Formula & Case & Theory & Mean Born effective charge of Gd [e] & Mean Born effective charge of Hf [e] & Mean Born effective charge of Zr [e] & Mean Born effective charge of Si [e] & Mean Born effective charge of O [e] \\
\hline
tetragonal (P42/nmc) Hf0.5Zr0.5O2 with Gd on 6.25% of the cation sites, Si on 3.12% of the cation sites and compensating vacancies on 1.56% of the O sites & stress-free, one quasi-random Zr15Hf14Gd2SiO63 cell & r2SCAN+rVV10 & 4.05 & 5.28 & 5.33 & 3.77 & -2.63 \\